DFT results

harmonic transition-state theory on rev-vdW-DF2 predicts that CHCC* → CH* + C2* on Ni-terminated δ-Ni2Si(100) (b < a < c) (remark: this method missed its lab check on barriers) has a 200 °C forward rate constant, log10(k/s⁻¹) of -2.0, a 300 °C forward rate constant, log10(k/s⁻¹) of 0.6, a 400 °C forward rate constant, log10(k/s⁻¹) of 2.4 and a log₁₀(k_−1/s⁻¹), reverse step, per site with θ = 1 for each reacting adsorbate, T = 300 °C of 4.4.